Relaxed structures from a DFT study of a neutral Sb atom on N's site in clean GaN(11-20)

They can include metastable forms and reference structures, such as a clean host or a free molecule. Learned potentials proposed many of the starting structures, and made any amorphous part.

A slab (Ga64H16N63Sb), relaxed in r2SCAN+rVV10 with the first 32 atoms held:
144
Lattice="11.0051 0 0 0 10.3482 0 0 0 25" pbc="T T F"
H 1.093 2.071 6
H 6.595 2.071 6
H 4.41 4.658 6
H 9.912 4.658 6
H 1.093 7.245 6
H 6.595 7.245 6
H 4.41 9.832 6
H 9.912 9.832 6
H 4.145 2.281 6.458
H 9.648 2.281 6.458
H 1.357 4.868 6.458
H 6.86 4.868 6.458
H 4.145 7.455 6.458
H 9.648 7.455 6.458
H 1.357 10.042 6.458
H 6.86 10.042 6.458
Ga 3.668 0 7.284
Ga 9.171 0 7.284
N 3.668 1.949 7.284
N 9.171 1.949 7.284
Ga 1.834 2.587 7.284
Ga 7.337 2.587 7.284
N 1.834 4.536 7.284
N 7.337 4.536 7.284
Ga 3.668 5.174 7.284
Ga 9.171 5.174 7.284
N 3.668 7.123 7.284
N 9.171 7.123 7.284
Ga 1.834 7.761 7.284
Ga 7.337 7.761 7.284
N 1.834 9.71 7.284
N 7.337 9.71 7.284
Ga 0.894 0.03 8.864
Ga 6.396 0.03 8.863
N 0.937 1.975 8.892
N 6.439 1.975 8.892
Ga 4.608 2.617 8.867
Ga 10.111 2.617 8.865
N 4.564 4.562 8.898
N 10.068 4.562 8.892
Ga 0.894 5.203 8.866
Ga 6.396 5.203 8.868
N 0.937 7.148 8.89
N 6.438 7.147 8.889
Ga 4.609 7.79 8.865
Ga 10.112 7.791 8.863
N 4.566 9.735 8.891
N 10.07 9.735 8.89
N 9.18 7.15 10.448
N 1.826 9.738 10.448
N 7.328 9.738 10.446
Ga 3.66 0.028 10.471
Ga 9.163 0.028 10.469
N 3.679 1.979 10.456
N 9.18 1.977 10.45
Ga 1.843 2.615 10.473
Ga 7.344 2.615 10.473
N 1.824 4.564 10.453
N 7.324 4.565 10.459
Ga 3.66 5.2 10.483
Ga 9.16 5.201 10.473
N 3.677 7.149 10.45
Ga 1.843 7.788 10.47
Ga 7.345 7.788 10.468
Ga 0.915 0.026 12.043
Ga 6.416 0.028 12.039
Ga 10.092 2.613 12.046
Ga 0.912 5.2 12.047
N 6.422 7.149 12.048
Ga 4.589 7.786 12.044
Ga 10.093 7.787 12.041
N 0.922 1.976 12.057
N 6.423 1.977 12.056
Ga 4.589 2.614 12.056
N 4.577 4.563 12.079
N 10.08 4.563 12.059
Ga 6.412 5.201 12.059
N 0.922 7.149 12.052
N 4.582 9.737 12.053
N 10.086 9.736 12.05
Ga 3.67 0.03 13.643
Ga 9.171 0.024 13.639
N 9.17 1.974 13.633
Ga 7.335 2.615 13.649
N 1.83 4.56 13.637
Ga 9.158 5.198 13.648
N 3.671 7.142 13.632
N 9.171 7.148 13.628
Ga 1.837 7.784 13.643
Ga 7.337 7.784 13.635
N 1.838 9.735 13.631
N 7.338 9.735 13.622
N 3.674 1.982 13.651
Ga 1.836 2.611 13.65
N 7.321 4.564 13.659
Ga 3.665 5.194 13.678
Ga 0.913 0.028 15.206
Ga 6.419 0.034 15.195
N 0.925 1.977 15.235
N 6.431 1.984 15.235
Ga 4.594 2.607 15.248
Ga 10.09 2.612 15.213
N 10.061 4.562 15.235
Ga 0.895 5.2 15.206
N 6.427 7.146 15.216
N 0.926 7.15 15.226
Ga 4.595 7.791 15.2
Ga 10.097 7.788 15.202
N 4.584 9.738 15.222
N 10.084 9.739 15.223
N 4.567 4.563 15.305
Ga 6.407 5.202 15.257
N 3.669 1.946 16.837
N 9.165 1.972 16.826
N 1.81 4.55 16.808
N 9.177 7.13 16.811
N 3.665 7.16 16.806
Ga 7.365 7.78 16.825
N 1.831 9.725 16.822
N 7.361 9.715 16.78
Ga 9.165 0.027 16.854
Ga 1.852 2.603 16.869
Ga 7.334 2.6 16.883
N 7.312 4.554 16.883
Ga 3.624 5.216 16.912
Ga 9.152 5.186 16.874
Ga 1.84 7.782 16.863
Ga 3.654 10.346 16.851
Ga 0.735 0.143 18.201
Ga 6.278 0.079 18.174
Ga 10.265 2.729 18.206
Ga 0.738 5.315 18.214
Ga 4.77 7.893 18.198
Ga 10.261 7.905 18.192
N 6.436 1.886 18.392
N 0.928 1.952 18.416
Ga 4.683 2.494 18.387
N 10.071 4.54 18.425
Ga 6.376 5.328 18.384
N 0.922 7.129 18.409
N 6.466 7.171 18.378
N 4.58 9.71 18.407
N 10.071 9.715 18.406
Sb 4.18 4.674 19.555

A slab (Ga64H16N63Sb), relaxed in r2SCAN+rVV10 with the first 32 atoms held:
144
Lattice="11.0051 0 0 0 10.3482 0 0 0 25" pbc="T T F"
H 1.093 2.071 6
H 6.595 2.071 6
H 4.41 4.658 6
H 9.912 4.658 6
H 1.093 7.245 6
H 6.595 7.245 6
H 4.41 9.832 6
H 9.912 9.832 6
H 4.145 2.281 6.458
H 9.648 2.281 6.458
H 1.357 4.868 6.458
H 6.86 4.868 6.458
H 4.145 7.455 6.458
H 9.648 7.455 6.458
H 1.357 10.042 6.458
H 6.86 10.042 6.458
Ga 3.668 0 7.284
Ga 9.171 0 7.284
N 3.668 1.949 7.284
N 9.171 1.949 7.284
Ga 1.834 2.587 7.284
Ga 7.337 2.587 7.284
N 1.834 4.536 7.284
N 7.337 4.536 7.284
Ga 3.668 5.174 7.284
Ga 9.171 5.174 7.284
N 3.668 7.123 7.284
N 9.171 7.123 7.284
Ga 1.834 7.761 7.284
Ga 7.337 7.761 7.284
N 1.834 9.71 7.284
N 7.337 9.71 7.284
Ga 0.892 0.03 8.862
Ga 6.398 0.03 8.867
N 0.935 1.974 8.89
N 6.442 1.975 8.896
Ga 4.611 2.616 8.865
Ga 10.11 2.616 8.87
N 4.568 4.56 8.887
N 10.066 4.562 8.895
Ga 0.891 5.204 8.86
Ga 6.398 5.203 8.866
N 0.934 7.148 8.888
N 6.441 7.149 8.894
Ga 4.61 7.791 8.862
Ga 10.109 7.791 8.868
N 4.567 9.736 8.89
N 10.066 9.736 8.894
N 1.825 4.564 10.44
N 3.677 7.151 10.446
N 1.825 9.738 10.445
Ga 3.66 0.028 10.47
Ga 9.161 0.027 10.478
N 3.68 1.977 10.45
N 9.183 1.977 10.461
Ga 1.843 2.615 10.469
Ga 7.348 2.613 10.481
N 7.33 4.562 10.45
Ga 3.66 5.201 10.465
Ga 9.161 5.201 10.479
N 9.178 7.151 10.457
Ga 1.842 7.79 10.465
Ga 7.345 7.788 10.478
N 7.326 9.738 10.456
Ga 0.907 0.028 12.036
Ga 4.596 2.612 12.045
N 4.591 4.56 12.041
Ga 0.904 5.201 12.028
Ga 6.424 5.194 12.047
N 0.914 7.15 12.043
Ga 4.594 7.788 12.037
Ga 6.417 0.03 12.054
N 0.921 1.975 12.051
N 6.434 1.979 12.074
Ga 10.092 2.616 12.062
N 10.074 4.565 12.07
N 6.427 7.144 12.066
Ga 10.086 7.786 12.056
N 4.584 9.736 12.053
N 10.078 9.738 12.067
Ga 3.664 0.03 13.638
N 3.681 1.975 13.635
Ga 1.842 2.61 13.639
N 1.843 4.556 13.588
Ga 3.661 5.196 13.616
N 3.665 7.147 13.617
Ga 1.831 7.793 13.625
N 1.828 9.74 13.621
N 7.341 9.724 13.635
Ga 9.164 0.032 13.661
N 9.18 1.984 13.663
Ga 7.34 2.601 13.687
N 7.33 4.56 13.655
Ga 9.172 5.191 13.682
N 9.172 7.139 13.655
Ga 7.346 7.786 13.655
Ga 0.894 0.039 15.193
N 6.438 1.875 15.24
N 0.937 1.983 15.228
Ga 4.629 2.606 15.211
N 4.562 4.558 15.197
N 10.143 4.56 15.242
Ga 0.963 5.2 15.171
Ga 6.358 5.27 15.186
N 0.914 7.149 15.203
Ga 4.575 7.8 15.193
Ga 10.091 7.809 15.22
N 4.55 9.738 15.238
N 10.066 9.74 15.243
Ga 6.406 10.284 15.23
Ga 10.095 2.597 15.261
N 6.421 7.215 15.258
Ga 3.61 0.093 16.829
N 3.708 2.026 16.822
Ga 1.88 2.624 16.849
N 1.88 4.556 16.75
Ga 3.681 5.169 16.835
N 3.645 7.114 16.766
Ga 1.842 7.79 16.801
N 1.818 9.733 16.774
N 9.247 1.858 16.895
N 9.24 7.229 16.904
N 7.311 9.686 16.91
Ga 9.194 10.262 16.943
Ga 7.336 2.169 16.961
Ga 9.568 5.317 16.954
Ga 7.313 7.713 16.985
Sb 7.334 4.547 17.406
Ga 0.794 0.146 18.211
Ga 10.351 2.728 18.232
Ga 4.514 8.014 18.183
Ga 4.764 2.743 18.289
Ga 1.036 5.3 18.303
Ga 10.39 7.91 18.292
Ga 6.113 10.305 18.333
N 1.017 1.945 18.416
N 1.063 7.143 18.424
N 6.334 1.753 18.548
N 10.377 4.546 18.521
N 10.146 9.707 18.507
N 4.332 9.791 18.459
N 4.232 4.533 18.605
N 6.207 7.384 18.615
Ga 5.74 5.609 18.891

A slab (Ga64H16N63Sb), relaxed in r2SCAN+rVV10 with the first 32 atoms held:
144
Lattice="11.0051 0 0 0 10.3482 0 0 0 25" pbc="T T F"
H 1.093 2.071 6
H 6.595 2.071 6
H 4.41 4.658 6
H 9.912 4.658 6
H 1.093 7.245 6
H 6.595 7.245 6
H 4.41 9.832 6
H 9.912 9.832 6
H 4.145 2.281 6.458
H 9.648 2.281 6.458
H 1.357 4.868 6.458
H 6.86 4.868 6.458
H 4.145 7.455 6.458
H 9.648 7.455 6.458
H 1.357 10.042 6.458
H 6.86 10.042 6.458
Ga 3.668 0 7.284
Ga 9.171 0 7.284
N 3.668 1.949 7.284
N 9.171 1.949 7.284
Ga 1.834 2.587 7.284
Ga 7.337 2.587 7.284
N 1.834 4.536 7.284
N 7.337 4.536 7.284
Ga 3.668 5.174 7.284
Ga 9.171 5.174 7.284
N 3.668 7.123 7.284
N 9.171 7.123 7.284
Ga 1.834 7.761 7.284
Ga 7.337 7.761 7.284
N 1.834 9.71 7.284
N 7.337 9.71 7.284
Ga 0.897 0.029 8.872
Ga 6.401 0.029 8.87
N 0.938 1.974 8.897
N 6.445 1.973 8.898
Ga 4.613 2.609 8.867
Ga 10.11 2.614 8.871
N 4.577 4.552 8.859
N 10.063 4.561 8.892
Ga 0.887 5.204 8.858
Ga 6.399 5.203 8.865
N 6.441 7.15 8.895
N 0.938 7.15 8.897
Ga 4.611 7.797 8.861
Ga 10.111 7.792 8.868
N 4.567 9.739 8.893
N 10.069 9.737 8.896
N 1.826 4.564 10.438
Ga 3.662 5.198 10.407
N 3.683 7.149 10.447
Ga 3.665 0.033 10.477
Ga 9.164 0.027 10.48
N 3.683 1.978 10.458
N 9.181 1.975 10.461
Ga 1.846 2.612 10.481
Ga 7.345 2.618 10.484
N 7.317 4.565 10.455
Ga 9.145 5.202 10.467
N 9.182 7.153 10.459
Ga 1.848 7.791 10.48
Ga 7.346 7.787 10.479
N 1.83 9.739 10.465
N 7.329 9.739 10.459
N 4.575 4.556 11.976
N 10.074 4.551 12.028
Ga 0.869 5.199 12.009
Ga 4.614 7.805 12.03
N 4.604 9.733 12.048
Ga 0.916 0.032 12.062
Ga 6.43 0.041 12.06
N 0.931 1.976 12.072
N 6.432 1.991 12.082
Ga 4.582 2.596 12.078
Ga 10.099 2.606 12.058
Ga 6.424 5.187 12.074
N 0.923 7.149 12.065
N 6.437 7.137 12.074
Ga 10.098 7.795 12.053
N 10.087 9.741 12.067
Ga 3.5 5.324 13.379
N 3.65 1.843 13.619
N 1.732 4.561 13.608
N 7.445 4.555 13.624
N 3.647 7.249 13.616
Ga 7.381 7.8 13.638
N 7.367 9.729 13.628
Ga 9.197 0.03 13.674
N 9.205 1.978 13.668
Ga 1.854 2.602 13.675
Ga 7.354 2.595 13.688
Ga 9.265 5.19 13.655
N 9.214 7.144 13.663
Ga 1.794 7.8 13.681
N 1.793 9.731 13.674
Ga 3.653 10.257 13.652
Ga 6.756 5.326 15.249
Ga 0.921 0.044 15.272
N 6.509 1.835 15.261
N 0.964 2.001 15.296
Ga 4.599 2.16 15.278
Ga 10.123 2.622 15.256
N 10.114 4.574 15.3
Ga 0.962 5.195 15.304
N 0.953 7.145 15.302
N 6.517 7.255 15.274
Ga 4.589 7.712 15.296
Ga 10.111 7.783 15.262
N 4.57 9.7 15.304
N 10.088 9.739 15.276
Ga 6.468 10.25 15.255
Sb 4.493 4.556 15.406
Ga 9.17 0.032 16.909
N 9.197 1.971 16.863
Ga 7.37 2.598 16.875
N 7.429 4.545 16.914
N 9.203 7.136 16.888
N 1.797 9.724 16.908
N 7.364 9.717 16.913
N 3.64 1.844 16.988
Ga 1.858 2.602 16.973
Ga 9.215 5.188 16.97
N 3.634 7.234 17.042
Ga 1.802 7.794 16.97
Ga 7.39 7.786 16.956
Ga 3.638 10.269 17.013
N 1.731 4.562 17.055
Ga 3.461 5.333 17.474
Ga 0.715 0.157 18.288
Ga 6.274 0.188 18.261
Ga 4.748 2.729 18.295
Ga 10.241 2.725 18.288
Ga 6.245 5.256 18.265
Ga 10.242 7.935 18.29
N 6.45 1.999 18.431
Ga 0.611 5.324 18.402
Ga 4.835 7.941 18.355
N 0.907 1.959 18.508
N 0.888 7.134 18.531
N 6.455 7.071 18.456
N 10.047 9.741 18.489
N 9.978 4.52 18.595
N 4.632 9.738 18.559
N 4.593 4.512 18.787

A slab (Ga64H16N63Sb), relaxed in r2SCAN+rVV10 with the first 32 atoms held:
144
Lattice="11.0051 0 0 0 10.3482 0 0 0 25" pbc="T T F"
H 1.093 2.071 6
H 6.595 2.071 6
H 4.41 4.658 6
H 9.912 4.658 6
H 1.093 7.245 6
H 6.595 7.245 6
H 4.41 9.832 6
H 9.912 9.832 6
H 4.145 2.281 6.458
H 9.648 2.281 6.458
H 1.357 4.868 6.458
H 6.86 4.868 6.458
H 4.145 7.455 6.458
H 9.648 7.455 6.458
H 1.357 10.042 6.458
H 6.86 10.042 6.458
Ga 3.668 0 7.284
Ga 9.171 0 7.284
N 3.668 1.949 7.284
N 9.171 1.949 7.284
Ga 1.834 2.587 7.284
Ga 7.337 2.587 7.284
N 1.834 4.536 7.284
N 7.337 4.536 7.284
Ga 3.668 5.174 7.284
Ga 9.171 5.174 7.284
N 3.668 7.123 7.284
N 9.171 7.123 7.284
Ga 1.834 7.761 7.284
Ga 7.337 7.761 7.284
N 1.834 9.71 7.284
N 7.337 9.71 7.284
Ga 6.391 5.206 8.813
Ga 0.893 0.03 8.87
Ga 6.399 0.035 8.866
N 0.935 1.973 8.898
N 6.444 1.975 8.896
Ga 4.611 2.612 8.872
Ga 10.108 2.619 8.877
N 4.566 4.56 8.883
N 10.057 4.563 8.896
Ga 0.876 5.203 8.858
N 6.439 7.149 8.89
N 0.936 7.151 8.897
Ga 4.608 7.796 8.871
Ga 10.11 7.79 8.872
N 4.566 9.739 8.901
N 10.066 9.738 8.898
N 1.816 4.551 10.42
N 7.32 4.559 10.37
Ga 3.612 5.2 10.434
N 7.349 9.734 10.437
Ga 3.657 0.034 10.483
Ga 9.174 0.042 10.487
N 3.682 1.978 10.465
N 9.187 1.994 10.484
Ga 1.845 2.606 10.484
Ga 7.335 2.599 10.501
Ga 9.17 5.188 10.504
N 9.192 7.14 10.473
N 3.674 7.151 10.456
Ga 1.844 7.798 10.479
Ga 7.368 7.806 10.454
N 1.823 9.744 10.463
Ga 6.242 5.333 11.779
N 6.398 1.836 12.031
N 4.481 4.561 12.024
N 10.202 4.559 12.046
Ga 1.008 5.195 12.049
N 6.396 7.253 12.033
Ga 10.134 7.801 12.044
Ga 6.394 10.257 12.04
Ga 0.934 0.033 12.076
N 0.953 1.979 12.092
Ga 4.604 2.601 12.072
Ga 10.11 2.6 12.097
N 0.96 7.147 12.084
Ga 4.541 7.804 12.077
N 4.534 9.732 12.09
N 10.11 9.73 12.053
Ga 3.665 0.041 13.699
N 9.265 1.836 13.685
N 3.699 1.994 13.693
Ga 7.343 2.124 13.706
Ga 1.855 2.617 13.699
Sb 7.327 4.509 13.733
N 1.86 4.568 13.695
Ga 3.704 5.186 13.716
Ga 9.559 5.328 13.706
N 3.684 7.138 13.694
N 9.265 7.249 13.689
Ga 7.341 7.715 13.713
Ga 1.843 7.783 13.7
N 1.83 9.738 13.685
N 7.336 9.703 13.693
Ga 9.234 10.254 13.696
Ga 0.933 0.036 15.281
N 0.958 1.983 15.3
Ga 4.607 2.604 15.304
Ga 10.111 2.604 15.261
Ga 1.015 5.196 15.334
N 0.966 7.151 15.313
Ga 4.537 7.806 15.3
Ga 10.135 7.803 15.322
N 4.524 9.735 15.303
N 10.105 9.734 15.336
Ga 6.39 10.25 15.334
N 6.401 1.833 15.377
N 4.467 4.565 15.413
N 10.202 4.565 15.364
N 6.395 7.262 15.393
Ga 6.224 5.345 15.664
Ga 9.161 0.039 16.947
N 3.672 1.973 16.926
N 9.171 1.987 16.885
N 3.662 7.138 16.942
N 9.174 7.132 16.911
N 1.834 9.733 16.91
Ga 3.648 0.033 16.956
Ga 1.853 2.606 16.957
Ga 7.339 2.597 16.959
N 1.827 4.547 16.986
Ga 9.153 5.184 16.958
Ga 1.85 7.79 16.968
Ga 7.368 7.796 17.026
N 7.356 9.721 16.956
N 7.318 4.557 17.098
Ga 3.613 5.195 17.066
Ga 0.731 0.146 18.285
Ga 6.243 0.156 18.308
Ga 4.765 2.729 18.317
Ga 10.261 2.74 18.281
Ga 0.703 5.322 18.323
Ga 4.765 7.917 18.303
Ga 10.262 7.915 18.294
N 0.918 1.953 18.494
N 6.437 1.96 18.53
N 10.048 4.543 18.532
Ga 6.25 5.306 18.498
N 0.92 7.134 18.509
N 4.574 9.726 18.496
N 10.068 9.724 18.501
N 4.562 4.534 18.592
N 6.424 7.135 18.562

A slab (Ga64H16N63Sb), relaxed in r2SCAN+rVV10 with the first 32 atoms held:
144
Lattice="11.0051 0 0 0 10.3482 0 0 0 25" pbc="T T F"
H 1.093 2.071 6
H 6.595 2.071 6
H 4.41 4.658 6
H 9.912 4.658 6
H 1.093 7.245 6
H 6.595 7.245 6
H 4.41 9.832 6
H 9.912 9.832 6
H 4.145 2.281 6.458
H 9.648 2.281 6.458
H 1.357 4.868 6.458
H 6.86 4.868 6.458
H 4.145 7.455 6.458
H 9.648 7.455 6.458
H 1.357 10.042 6.458
H 6.86 10.042 6.458
Ga 3.668 0 7.284
Ga 9.171 0 7.284
N 3.668 1.949 7.284
N 9.171 1.949 7.284
Ga 1.834 2.587 7.284
Ga 7.337 2.587 7.284
N 1.834 4.536 7.284
N 7.337 4.536 7.284
Ga 3.668 5.174 7.284
Ga 9.171 5.174 7.284
N 3.668 7.123 7.284
N 9.171 7.123 7.284
Ga 1.834 7.761 7.284
Ga 7.337 7.761 7.284
N 1.834 9.71 7.284
N 7.337 9.71 7.284
N 4.569 4.549 8.839
Ga 0.851 5.201 8.831
Ga 4.634 7.807 8.846
Ga 0.894 0.034 8.872
Ga 6.412 0.043 8.877
N 0.944 1.973 8.902
N 6.451 1.99 8.918
Ga 4.601 2.592 8.893
Ga 10.116 2.604 8.876
N 10.066 4.546 8.867
Ga 6.416 5.187 8.895
N 0.935 7.147 8.895
N 6.455 7.136 8.909
Ga 10.114 7.799 8.869
N 4.59 9.73 8.878
N 10.068 9.741 8.899
Ga 3.488 5.333 10.227
N 3.653 1.834 10.426
N 1.728 4.559 10.422
N 7.45 4.558 10.442
N 3.652 7.255 10.429
N 7.357 9.73 10.446
Ga 9.187 0.032 10.501
N 9.213 1.978 10.487
Ga 1.86 2.599 10.496
Ga 7.364 2.598 10.52
Ga 9.262 5.194 10.478
N 9.223 7.148 10.478
Ga 1.796 7.803 10.501
Ga 7.39 7.802 10.465
N 1.779 9.732 10.484
Ga 3.641 10.254 10.467
Ga 0.914 0.041 12.1
N 6.52 1.832 12.104
N 0.952 1.993 12.112
Ga 4.599 2.121 12.103
Ga 10.113 2.616 12.098
N 10.112 4.567 12.118
Ga 0.951 5.188 12.116
Ga 6.804 5.329 12.101
N 0.939 7.139 12.114
N 6.522 7.252 12.107
Ga 4.598 7.716 12.112
Ga 10.103 7.783 12.1
N 4.584 9.703 12.115
N 10.083 9.737 12.105
Ga 6.483 10.251 12.096
Sb 4.578 4.504 12.164
Ga 9.193 0.029 13.716
N 9.204 1.976 13.702
Ga 1.851 2.597 13.738
Ga 7.354 2.598 13.696
N 9.213 7.145 13.715
Ga 1.787 7.8 13.735
N 1.787 9.729 13.708
N 7.363 9.727 13.741
N 3.644 1.831 13.783
N 1.731 4.559 13.809
N 7.454 4.558 13.765
Ga 9.265 5.191 13.764
N 3.64 7.251 13.794
Ga 7.379 7.797 13.758
Ga 3.648 10.252 13.771
Ga 3.485 5.336 14.101
Ga 0.912 0.034 15.309
Ga 6.422 0.043 15.297
N 0.935 1.979 15.336
N 6.432 1.996 15.298
Ga 4.576 2.601 15.31
Ga 10.099 2.605 15.303
Ga 6.413 5.187 15.302
N 6.437 7.138 15.317
N 0.925 7.151 15.35
Ga 10.097 7.796 15.313
N 10.08 9.744 15.321
N 10.068 4.552 15.389
Ga 0.862 5.199 15.394
Ga 4.612 7.805 15.367
N 4.595 9.734 15.37
N 4.559 4.563 15.503
N 9.165 1.965 16.911
Ga 7.349 2.612 16.946
N 7.318 4.554 16.938
N 9.165 7.14 16.921
N 1.838 9.728 16.927
N 7.336 9.724 16.912
Ga 3.656 0.03 16.992
Ga 9.151 0.022 16.953
N 3.671 1.972 16.953
Ga 1.849 2.607 16.982
N 1.829 4.557 16.993
Ga 9.129 5.193 16.993
N 3.669 7.138 16.977
Ga 1.849 7.782 16.987
Ga 7.348 7.776 16.962
Ga 3.649 5.191 17.127
Ga 0.728 0.144 18.299
Ga 6.251 0.145 18.296
Ga 4.774 2.73 18.336
Ga 10.251 2.727 18.301
Ga 6.24 5.308 18.336
Ga 4.774 7.919 18.341
Ga 10.253 7.91 18.303
Ga 0.704 5.317 18.354
N 0.914 1.952 18.519
N 6.446 1.953 18.498
N 10.043 4.535 18.545
N 0.911 7.13 18.529
N 6.437 7.124 18.514
N 4.581 9.728 18.54
N 10.064 9.72 18.505
N 4.584 4.53 18.655
